First-principles data

BaCaIn2Al2Te8 (space group P422, #89), -2% biaxial strain in the (001) plane
functional: PET-MAD-S 1.6 (machine-learned potential)
energy relative to the unstrained cell: 4.745 meV/atom
mean in-plane stress, positive in tension: -1.101 GPa

Al3PSb2 (space group Imm2)
functional: DFT-PBEsol
remark: without LO-TO splitting
highest zone-center phonon: 411 cm⁻¹

Ga3AlN3P (space group R3m, #160)
functional: optB88-vdW
remark: doubtful: the gap is so narrow that the bands may be inverted
electron effective mass: 0.19 electron masses

Li2AgAsS4 (space group I-42m, #121), +3% biaxial strain in the (100) plane
functional: DFT-PBEsol
energy relative to the unstrained cell: 4.167 meV/atom
mean in-plane stress, positive in tension: 1.103 GPa

AgCuIn2Te4 (space group I-42m, #121)
functional: DFT-PBEsol
bulk modulus: 48 GPa

Hf2V (space group P4/nmm, #129)
functional: DFT-PBEsol
density of states within about 0.4 eV of the Fermi level: 1.263 states/eV per atom

HfPtNiCu (space group F-43m, #216)
functional: DFT-HSE06
lowest optical phonon at the zone centre (negative if imaginary): 121.2 cm⁻¹

KRbTl2O2 (space group Cm), -1.6% biaxial strain in the (010) plane
functional: DFT-PBEsol
volume: 23.6 Å³ per atom

GaBP2 (space group Pmc21, #26)
functional: DFT-PBEsol
volume: 15.4 Å³ per atom

TaCo2Ga (space group Fm-3m), -1.2% biaxial strain in the (001) plane
functional: DFT-PBEsol
lowest optical phonon at the zone centre (negative if imaginary): 179.0 cm⁻¹

Ti3Ir2Pt (space group P4/mmm, #123)
functional: mBEEF
formation energy: -0.97 eV per atom

Ag2GaBSe4 (space group I-4, #82)
functional: r2SCAN+D3(BJ)
volume: 21.6 Å³ per atom

Y2SnAlC (space group P4/mmm, #123)
functional: DFT-PBEsol
bulk modulus: 96 GPa

SrCuZn2Sn (space group Imm2, #44), on the lattice of SrAuZn2Sn
functional: r2SCAN+rVV10+SOC
density of states within about 0.2 eV of the Fermi level: 0.449 states/eV per atom

HfPd6In (space group P4/mmm, #123)
functional: DFT-HSE06
calculated band gap: 0.00 eV

CrRh2 (space group P63/mmc), +1% biaxial strain in the (11-20) plane
functional: DFT (LDA)
density of states within about 0.2 eV of the Fermi level: 0.796 states/eV per atom
energy relative to the unstrained cell: 4.716 meV/atom
mean in-plane stress, positive in tension: 6.029 GPa

Pd5Hf (space group Cmmm)
functional: DFT-r2SCAN
remark: without LO-TO splitting
highest zone-center phonon: 201 cm⁻¹

CuAgCdSiS2Te2 (space group C2, #5)
functional: LDA+U
volume: 23.5 Å³ per atom

TaTiSi (space group I4/mmm, #139)
functional: DFT (LDA)
density of states within about 0.2 eV of the Fermi level: 0.623 states/eV per atom

wurtzite ZnS (space group P63mc, #186), -3% uniaxial strain along [1-100]
functional: DFT-HSE06
calculated band gap: 3.37 eV
measured: unstrained ZnS (2H, P63mc): band gap = 3.91 eV (2 K, gap at Gamma)

CoNi3Te4O4 (space group I4mm, #107)
functional: DFT-r2SCAN
magnetic moment: 0.24 μB per atom

GaAlNP (space group P-4m2, #115)
functional: PET-OMat-S (machine-learned potential)
elastic constant C44: 78.53 GPa
Poisson's ratio (Hill average): 0.253
Vickers hardness (empirical estimate): 9.936 GPa
longitudinal speed of sound in a polycrystal: 7.236 km/s
transverse speed of sound in a polycrystal: 4.162 km/s
elastic Debye temperature: 552.1 K

Sr2WCO6 (space group P-1, #2)
functional: vdW-DF3-opt1
remark: doubtful
hole mass (harmonic mean over directions): 0.324 m_e

In3AlP3Bi (space group Cm, #8)
functional: DFT-PBEsol
formation energy: -0.14 eV per atom